{"formula": "aqueous-phase scission of the tantalum–oxygen bond in TaO(OH)2-OTaO(OH)2 (a molecular model for Ta2O5) by the F⁻ ion", "case": "no additional explicit H2O molecules, 1 mol/L etchant, path in which the incoming group first binds to the metal", "xc": "r²SCAN-D4/SMD//B3LYP-D4", "remark": "this method missed its lab check; the change with temperature is unreliable; the metal has fewer neighbors than in many solids, so may react far more easily than its film; the metal may hold too few waters; with so few waters the barrier may be far off; ωB97M-V's barriers on metals are below measured ones; forms with a further bridge, which can be much lower, were left out", "lg(k/s⁻¹) per bond from Eyring theory at 80 °C and c(etchant) = 1 mol/L": 1.7}
{"formula": "In–N bond breaking in In(NH2)2(NH3)-NHIn(NH2)2(NH3) (InN model cluster) by H2O2(aq) with its O–O bond retained", "case": "3 added explicit waters, c(etchant) = 1 mol/L, via initial addition of the new group to the metal", "xc": "LC-ωPBE-D3(BJ)/SMD//B3LYP-D4", "remark": "this method missed its lab check; the change with temperature is unreliable; the metal has fewer neighbors than in many solids, so may react far more easily than its film; the metal may hold too few waters; ωB97M-V's barriers on metals are below measured ones; forms with a further bridge, which can be much lower, were left out", "lg(k/s⁻¹) per bond from Eyring theory at 80 °C and c(etchant) = 1 mol/L": 6.0}
{"formula": "Si–O bond cleavage in the silicon oxynitride cluster model Si(NH2)2(OH)-OSiH3 by H3PO4 together with H3O⁺ in aqueous solution", "case": "3 additional explicit water molecules, 1 M preassociated etchant, associative pathway", "xc": "PBE0-D3(BJ)/SMD//B3LYP-D4", "remark": "this method missed its lab check; the change with temperature is unreliable; probably overstates the barrier, as another protonated group would leave first", "base-10 logarithm of the per-bond Eyring rate in s⁻¹ at 80 °C and a pre-associated etchant concentration of 1 mol L⁻¹": 4.8, "base-10 logarithm of the per-bond Eyring rate in s⁻¹ at 160 °C and a pre-associated etchant concentration of 1 mol L⁻¹": 6.1}
{"formula": "aqueous-phase scission of the tin–oxygen bond in Sn(OH)3-OSn(OH)3 (a molecular model for SnO2) by H3PO4", "case": "no additional explicit H2O molecules, 1 mol/L etchant, path in which the incoming group first binds to the metal", "xc": "r²SCAN-D4/SMD//B3LYP-D4", "remark": "this method missed its lab check; the change with temperature is unreliable; the metal has fewer neighbors than in many solids, so may react far more easily than its film; the metal may hold too few waters; ωB97M-V's barriers on metals are below measured ones; forms with a further bridge, which can be much lower, were left out", "lg(k/s⁻¹) per bond from Eyring theory at 80 °C and c(etchant) = 1 mol/L": 6.3, "lg(k/s⁻¹) per bond from Eyring theory at 160 °C and c(etchant) = 1 mol/L": 7.5}
{"formula": "the aqueous cleavage of the Zr-O bond of Zr(OH)3-OZr(OH)3 (a cluster model of ZrO2) by F⁻", "case": "4 further explicit waters, etchant at 1 mol/L, a path on which the metal first binds the new group", "xc": "ωB97M-V/C-PCM//B3LYP-D4", "remark": "this method missed its lab check; the change with temperature is unreliable; the metal has fewer neighbors than in many solids, so may react far more easily than its film; the metal may hold too few waters; ωB97M-V's barriers on metals are below measured ones; forms with a further bridge, which can be much lower, were left out", "lg(k/s⁻¹) per bond from Eyring theory at 80 °C and c(etchant) = 1 mol/L": 4.7}
{"formula": "Si–Si bond cleavage in the silicon cluster model Si(SiH3)2F-SiH3 by OH⁻ in the presence of N(CH3)4⁺ in aqueous solution", "case": "3 additional explicit water molecules, 1 M preassociated etchant, associative pathway", "xc": "PBE0-D3(BJ)/SMD//B3LYP-D4", "remark": "this method missed its lab check; the change with temperature is unreliable", "base-10 logarithm of the per-bond Eyring rate in s⁻¹ at 80 °C and a pre-associated etchant concentration of 1 mol L⁻¹": 8.3}
{"formula": "the aqueous cleavage of the Si-C bond of Si(OH)3-CH3 (a cluster model of a low-k organosilicate) by water", "case": "no further explicit waters, etchant at 1 mol/L, direct path with no adduct", "xc": "ωB97M-V/C-PCM//B3LYP-D4", "remark": "this method missed its lab check; the change with temperature is unreliable", "log10 of the pseudo-first-order Eyring rate constant per bond in s⁻¹ at 80 °C in pure water": -19.3, "log10 of the pseudo-first-order Eyring rate constant per bond in s⁻¹ at 160 °C in pure water": -14.3}
{"formula": "the aqueous cleavage of the Sn-O bond of Sn(OH)3-OGa(OH)2(H2O) (a cluster model of an oxide of In, Ga, Zn or Sn, such as IGZO or ITO) by HF2⁻", "case": "3 further explicit waters, etchant at 1 mol/L, a path on which the metal first binds the new group", "xc": "PBE0-D3(BJ)/SMD//B3LYP-D4", "remark": "this method missed its lab check; the change with temperature is unreliable; the metal has fewer neighbors than in many solids, so may react far more easily than its film; the metal may hold too few waters; ωB97M-V's barriers on metals are below measured ones; forms with a further bridge, which can be much lower, were left out", "lg(k/s⁻¹) per bond from Eyring theory at 80 °C and c(etchant) = 1 mol/L": 7.9}
{"formula": "combined attack of HF and H3O⁺ on a SiF3-NHBH2 cluster representing SiBN with Si–N bond rupture in aqueous medium", "case": "3 additional explicit water molecules, 1 M preassociated etchant, associative pathway", "xc": "PBE0-D3(BJ)/SMD//B3LYP-D4", "remark": "this method missed its lab check; the change with temperature is unreliable; ωB97M-V's Si-N barriers are far below those from measured etch rates", "base-10 logarithm of the per-bond Eyring rate in s⁻¹ at 80 °C and a pre-associated etchant concentration of 1 mol L⁻¹": 2.5}
{"formula": "aqueous Ge-O scission with HF2⁻ as the etching species (GeF3-OGe(OH)3 cluster for GeO2)", "case": "3 extra explicit H2O, [etchant] = 1 M, associative pathway", "xc": "LC-ωPBE-D3(BJ)/SMD//B3LYP-D4", "remark": "this method missed its lab check; the change with temperature is unreliable", "lg(k/s⁻¹) per bond from Eyring theory at 80 °C and c(etchant) = 1 mol/L": 5.3}
{"formula": "aq. HO2⁻ oxidation of SiH2(SiH3)-SiH3 (Si-Si bond, Si cluster model)", "case": "+1 explicit H2O, [etchant] = 1 M, multi-step oxidation mechanism", "xc": "ωB97M-V/C-PCM//B3LYP-D4", "remark": "this method missed its lab check; the change with temperature is unreliable; with so few waters the barrier may be far off", "lg(k/s⁻¹) per bond from Eyring theory at 80 °C and c(etchant) = 1 mol/L": 8.8}
{"formula": "Si-O scission of Si(CF3)(OH)2-OSiH3 by H2O aided by H3PO4 in water, modelling a low-k film or a silane-derived monolayer", "case": "3 extra explicit H2O, [etchant] = 1 M, associative pathway", "xc": "ωB97M-V/C-PCM//B3LYP-D4", "remark": "this method missed its lab check; the change with temperature is unreliable", "lg(k/s⁻¹) per bond from Eyring theory at 80 °C and c(etchant) = 1 mol/L": -0.3, "lg(k/s⁻¹) per bond from Eyring theory at 160 °C and c(etchant) = 1 mol/L": 0.1}
{"formula": "the aqueous cleavage of the Si-N bond of Si(NH2)2(OH)-NHSiH3 (a cluster model of silicon nitride) by HF2⁻", "case": "no further explicit waters, etchant at 1 mol/L, associative path", "xc": "LC-ωPBE-D3(BJ)/SMD//B3LYP-D4", "remark": "this method missed its lab check; the change with temperature is unreliable; probably overstates the barrier, as another protonated group would leave first; with so few waters the barrier may be far off; ωB97M-V's Si-N barriers are far below those from measured etch rates", "lg(k/s⁻¹) per bond from Eyring theory at 80 °C and c(etchant) = 1 mol/L": 1.5}
{"formula": "Si-Si bond cleavage in Si(SiH3)2F-SiH3 (a cluster model of silicon) by NH2O⁻ in aqueous solution", "case": "3 extra explicit H2O, [etchant] = 1 M, associative pathway", "xc": "ωB97M-V/C-PCM//B3LYP-D4", "remark": "this method missed its lab check; the change with temperature is unreliable; rough, as its top isn't a saddle", "lg(k/s⁻¹) per bond from Eyring theory at 80 °C and c(etchant) = 1 mol/L": 1.8}
{"formula": "the aqueous cleavage of the Si-Ge bond of Si(OH)F2-GeH3 (a cluster model of SiGe) by F⁻", "case": "3 further explicit waters, etchant at 1 mol/L, associative path", "xc": "PBE0-D3(BJ)/SMD//B3LYP-D4", "remark": "this method missed its lab check; the change with temperature is unreliable; ωB97M-V's barriers for Ge and SiGe are far above those from measured etch rates", "lg(k/s⁻¹) per bond from Eyring theory at 80 °C and c(etchant) = 1 mol/L": 4.7}
{"formula": "aqueous-phase scission of the gallium–oxygen bond in Ga(OH)2(H2O)-OGa(OH)2(H2O) (a molecular model for Ga2O3) by the F⁻ ion", "case": "3 added explicit waters, c(etchant) = 1 mol/L, via initial addition of the new group to the metal", "xc": "PBE0-D3(BJ)/SMD//B3LYP-D4", "remark": "this method missed its lab check; the metal has fewer neighbors than in many solids, so may react far more easily than its film; the metal may hold too few waters; ωB97M-V's barriers on metals are below measured ones; forms with a further bridge, which can be much lower, were left out", "lg(k/s⁻¹) per bond from Eyring theory at 25 °C and c(etchant) = 1 mol/L": 7.2}
{"formula": "Si-Ge bond oxidation by H2O2 + HF in water (SiGe, cluster model Si(OH)3-GeH3)", "case": "3 extra explicit H2O, preassociated etchant at 1 mol/L, multistep oxidation", "xc": "r²SCAN-D4/SMD//B3LYP-D4", "remark": "this method missed its lab check; the change with temperature is unreliable; ωB97M-V's barriers for Ge and SiGe are far above those from measured etch rates", "base-10 logarithm of the per-bond Eyring rate in s⁻¹ at 80 °C and a pre-associated etchant concentration of 1 mol L⁻¹": 3.2}
{"formula": "aqueous-phase scission of the Si-C linkage by HF in the Si(CH3)(OH)2-CH3 cluster representing a low-κ SiCOH dielectric", "case": "3 extra explicit H2O, [etchant] = 1 M, dissociative mechanism", "xc": "DLPNO-CCSD(T)/CBS//B3LYP-D4 plus ωB97M-V/SMD solvation", "remark": "this method missed its lab check; the change with temperature is unreliable", "lg(k/s⁻¹) per bond from Eyring theory at 80 °C and c(etchant) = 1 mol/L": -15.1}
{"formula": "cleavage of the Si–O bond in the Sn silicate model cluster SiF3-OSn(OH)3 by aqueous HF in the presence of H3O⁺", "case": "3 additional explicit water molecules, 1 M preassociated etchant, associative pathway", "xc": "ωB97M-V/C-PCM//B3LYP-D4", "remark": "this method missed its lab check; the change with temperature is unreliable; the metal has fewer neighbors than in many solids, so may react far more easily than its film; the metal may hold too few waters; forms with a further bridge, which can be much lower, were left out", "base-10 logarithm of the per-bond Eyring rate in s⁻¹ at 80 °C and a pre-associated etchant concentration of 1 mol L⁻¹": 8.1}
{"formula": "the aqueous cleavage of the Hf-N bond of HfF3-NH2 (a cluster model of the oxidised surface of a nitride of Hf) by H3PO4", "case": "3 further explicit waters, etchant at 1 mol/L, a path on which the metal first binds the new group", "xc": "ωB97M-V/C-PCM//B3LYP-D4", "remark": "this method missed its lab check; the change with temperature is unreliable; the metal has fewer neighbors than in many solids, so may react far more easily than its film; the metal may hold too few waters; ωB97M-V's barriers on metals are below measured ones", "lg(k/s⁻¹) per bond from Eyring theory at 80 °C and c(etchant) = 1 mol/L": 5.5, "lg(k/s⁻¹) per bond from Eyring theory at 160 °C and c(etchant) = 1 mol/L": 6.8}
{"formula": "wet-etch reaction in which HF2⁻(aq) breaks the Si-Si bond of silicon native oxide modeled as a SiH(OSiH3)(SiH3)-SiH3 cluster", "case": "3 extra explicit H2O, [etchant] = 1 M, associative pathway", "xc": "ωB97M-V/C-PCM//B3LYP-D4", "remark": "this method missed its lab check; the change with temperature is unreliable", "lg(k/s⁻¹) per bond from Eyring theory at 80 °C and c(etchant) = 1 mol/L": 1.1}
{"formula": "Si-O bond breaking by H2O in the water-solvated Si(OH)2F-OSiH3 cluster model of SiO2", "case": "associative pathway in pure water, 4 extra explicit H2O", "xc": "r²SCAN-D4/SMD//B3LYP-D4", "remark": "this method missed its lab check; the change with temperature is unreliable", "log10 of the pseudo-first-order Eyring rate constant per bond in s⁻¹ at 80 °C in pure water": 4.0, "log10 of the pseudo-first-order Eyring rate constant per bond in s⁻¹ at 160 °C in pure water": 3.8}
{"formula": "combined attack of H3PO4 and H3O⁺ on a Si(OSiH3)(OH)F-OSiH3 cluster representing SiO2 with Si–O bond rupture in aqueous medium", "case": "3 additional explicit water molecules, 1 M preassociated etchant, associative pathway", "xc": "LC-ωPBE-D3(BJ)/SMD//B3LYP-D4", "remark": "this method missed its lab check; the change with temperature is unreliable", "base-10 logarithm of the per-bond Eyring rate in s⁻¹ at 80 °C and a pre-associated etchant concentration of 1 mol L⁻¹": 0.8, "base-10 logarithm of the per-bond Eyring rate in s⁻¹ at 160 °C and a pre-associated etchant concentration of 1 mol L⁻¹": 0.8}
{"formula": "the aqueous cleavage of the Si-N bond of Si(OSiH3)(NH2)2-NHSiH3 (a cluster model of silicon oxynitride) by HF with HCl", "case": "3 further explicit waters, etchant at 1 mol/L, its parts already together, associative path", "xc": "PBE0-D3(BJ)/SMD//B3LYP-D4", "remark": "this method missed its lab check; the change with temperature is unreliable; probably overstates the barrier, as another protonated group would leave first; ωB97M-V's Si-N barriers are far below those from measured etch rates", "base-10 logarithm of the per-bond Eyring rate in s⁻¹ at 80 °C and a pre-associated etchant concentration of 1 mol L⁻¹": 7.8}
{"formula": "the aqueous oxidation of the Si-Ge bond of Si(GeH3)(OH)2-GeH3 (a cluster model of SiGe) by H2O2", "case": "4 further explicit waters, etchant at 1 mol/L, multistep oxidation", "xc": "ωB97M-V/C-PCM//B3LYP-D4", "remark": "this method missed its lab check; the change with temperature is unreliable; ωB97M-V's barriers for Ge and SiGe are far above those from measured etch rates", "lg(k/s⁻¹) per bond from Eyring theory at 80 °C and c(etchant) = 1 mol/L": -1.2}
{"formula": "the aqueous cleavage of the Si-O bond of SiH(SiH3)2-OH (a cluster model of silicon) by acid hydrolysis with H3O⁺", "case": "3 further explicit waters, etchant at 1 mol/L, associative path", "xc": "r²SCAN-D4/SMD//B3LYP-D4", "remark": "this method missed its lab check; the change with temperature is unreliable; probably too high, as the hydronium must stay beside the bond", "lg(k/s⁻¹) per bond from Eyring theory at 80 °C and c(etchant) = 1 mol/L": 3.1, "lg(k/s⁻¹) per bond from Eyring theory at 160 °C and c(etchant) = 1 mol/L": 3.3}
{"formula": "Si-Si scission of SiH(OH)-SiH2 in the ring SiH(OH)(SiH2)5 by HF2⁻, aqueous phase, a-Si cluster model", "case": "3 extra explicit H2O, [etchant] = 1 M, associative pathway", "xc": "r²SCAN-D4/SMD//B3LYP-D4", "remark": "this method missed its lab check; the change with temperature is unreliable", "lg(k/s⁻¹) per bond from Eyring theory at 80 °C and c(etchant) = 1 mol/L": 3.6}
{"formula": "Zr-O bond breaking by H2O in the water-solvated Zr(OH)3-OZr(OH)3 cluster model of ZrO2", "case": "neat H₂O, hydrolytic route, 6 added explicit H₂O", "xc": "ωB97M-V/C-PCM//B3LYP-D4", "remark": "this method missed its lab check; the change with temperature is unreliable; the metal has fewer neighbors than in many solids, so may react far more easily than its film; the metal may hold too few waters; ωB97M-V's barriers on metals are below measured ones; forms with a further bridge, which can be much lower, were left out", "log10 of the pseudo-first-order Eyring rate constant per bond in s⁻¹ at 80 °C in pure water": 3.9, "log10 of the pseudo-first-order Eyring rate constant per bond in s⁻¹ at 160 °C in pure water": 5.4}
{"formula": "aqueous-phase scission of the silicon–germanium bond in Si(OH)3-Ge(SiH3)3 (a molecular model for SiGe) by the F⁻ ion", "case": "3 extra explicit H2O, [etchant] = 1 M, associative pathway", "xc": "PBE0-D3(BJ)/SMD//B3LYP-D4", "remark": "this method missed its lab check; the change with temperature is unreliable; ωB97M-V's barriers for Ge and SiGe are far above those from measured etch rates", "lg(k/s⁻¹) per bond from Eyring theory at 80 °C and c(etchant) = 1 mol/L": 4.7}
{"formula": "the aqueous cleavage of the Zn-Te bond of Zn(OH)(H2O)2-TeH (a cluster model of ZnTe) by water", "case": "3 further explicit waters, in pure water, hydrolysis", "xc": "PBE0-D3(BJ)/SMD//B3LYP-D4", "remark": "this method missed its lab check; the change with temperature is unreliable; the vibrations don't confirm a saddle; the metal has fewer neighbors than in many solids, so may react far more easily than its film; the metal may hold too few waters; ωB97M-V's barriers on metals are below measured ones", "log10 of the pseudo-first-order Eyring rate constant per bond in s⁻¹ at 80 °C in pure water": 5.3, "log10 of the pseudo-first-order Eyring rate constant per bond in s⁻¹ at 160 °C in pure water": 5.4}
{"formula": "the aqueous cleavage of the Al-O bond of AlF2(H2O)-OAl(OH)2(H2O) (a cluster model of Al2O3) by H3PO4", "case": "3 further explicit waters, etchant at 1 mol/L, a path on which the metal first binds the new group", "xc": "LC-ωPBE-D3(BJ)/SMD//B3LYP-D4", "remark": "this method missed its lab check; the change with temperature is unreliable; the metal has fewer neighbors than in many solids, so may react far more easily than its film; the metal may hold too few waters; ωB97M-V's barriers on metals are below measured ones; forms with a further bridge, which can be much lower, were left out", "lg(k/s⁻¹) per bond from Eyring theory at 80 °C and c(etchant) = 1 mol/L": 7.2, "lg(k/s⁻¹) per bond from Eyring theory at 160 °C and c(etchant) = 1 mol/L": 8.2}
{"formula": "In-P bond breaking by H2O in the water-solvated In(OH)2(H2O)-PH2 cluster model of InP", "case": "neat H₂O, hydrolytic route, 6 added explicit H₂O", "xc": "LC-ωPBE-D3(BJ)/SMD//B3LYP-D4", "remark": "this method missed its lab check; the change with temperature is unreliable; the metal has fewer neighbors than in many solids, so may react far more easily than its film; the metal may hold too few waters; ωB97M-V's barriers on metals are below measured ones", "log10 of the pseudo-first-order Eyring rate constant per bond in s⁻¹ at 80 °C in pure water": 2.1, "log10 of the pseudo-first-order Eyring rate constant per bond in s⁻¹ at 160 °C in pure water": 3.0}